formula  space group  functional  remark  result
Sr3Cu2Fe2O5Se2  I4/mmm  r²SCAN  -  number of 4p electrons per selenium atom in filled states 5.1; barycentre of the filled part of the Se 4p band referenced to the valence band edge Ev -3.68 eV
Zn2Ir2Cr  No. 139  r²SCAN  -  d ln M/d ln V 1.00; bulk modulus (K) 193 GPa
Ag2Mg3  No. 139  r²SCAN  -  average Bader charge of Mg 1.38 e; average Bader charge of Ag -2.07 e
Fe3Al2  Fdd2  r²SCAN  -  magnetization 1.34 T; spin polarisation at the Fermi level -58 %
GaAu5Pd4  No. 12  r²SCAN  -  Pd 4d PDOS at EF (states/eV/Pd atom) 0.24; Au 5d PDOS at EF (states/eV/Au atom) 0.10; Ga 4s PDOS at EF (states/eV/Ga atom) 0.12; Ga 4p PDOS at EF (states/eV/Ga atom) 0.29
PtPd4Ba2Sb3  No. 115  r²SCAN  -  average Bader volume of Ba 25.3 Å3; average Bader volume of Pd 21.4 Å3; average Bader volume of Pt 24.0 Å3; average Bader volume of Sb 25.2 Å3
Rh3MgGe7  No. 167  r²SCAN  -  electric field gradient Vzz at Mg 0.47 ×10²¹ V/m²; η of the EFG at Mg 0.00; magnitude of the Mg quadrupole coupling constant 2.24 MHz; highest ν_NQR(Mg) 0.672 MHz; electric field gradient Vzz at Rh -1.31 ×10²¹ V/m²; η of the EFG at Rh 0.88
ZrZnMgO4  No. 74  r²SCAN  -  distance between the nearest zinc and oxygen atoms 2.00 Å; distance between the nearest zirconium and oxygen atoms 2.07 Å; distance between the nearest magnesium and oxygen atoms 2.10 Å
Zr3LaN4  No. 194  r²SCAN  -  number of 5d electrons per lanthanum atom in filled states 1.7; barycentre of the filled part of the La 5d band referenced to the Fermi energy -3.26 eV; number of 4f electrons per lanthanum atom in filled states 0.3; barycentre of the filled part of the La 4f band referenced to the Fermi energy -2.53 eV; number of 4d electrons per zirconium atom in filled states 2.3; barycentre of the filled part of the Zr 4d band referenced to the Fermi energy -4.19 eV
CoY2Ca  No. 12  r²SCAN  -  average Bader volume of Ca 22.5 Å3; average Bader volume of Y 31.0 Å3; average Bader volume of Co 31.9 Å3
Sn2Ag  No. 139  r²SCAN  -  mean atomic volume 24 A^3/atom
In4Pt4Ba  No. 137  r²SCAN  -  ħω_p (intraband, unscreened) 4.04 eV; smallest principal value of unscreened ħω_p 3.65 eV; lowest plasmon frequency 10.71 eV; negative of the ratio of the real to the imaginary part of the permittivity at 633 nm 0.56; fraction of incident sunlight absorbed by an opaque specimen 35 %; visible light transmittance of a 10 nm film 32 %
KCa2(HPO4)(H2PO4)3·2H2O  No. 1  r²SCAN  -  stiffness matrix element C24 -9.2 GPa; stiffness matrix element C25 5.6 GPa; stiffness matrix element C26 -11.1 GPa; stiffness matrix element C34 -3.2 GPa; stiffness matrix element C35 0.4 GPa; stiffness matrix element C36 7.5 GPa
AgPd2Mg6  No. 164  r²SCAN  -  average Bader charge of Mg 1.44 e; average Bader charge of Pd -3.48 e; average Bader charge of Ag -1.67 e
Hf2Nd2O5S2  No. 139  HSE06  4f levels left out  calculated Eg 3.4 eV
C11H21NO4  No. 4  r²SCAN+rVV10  -  bulk modulus B0 13 GPa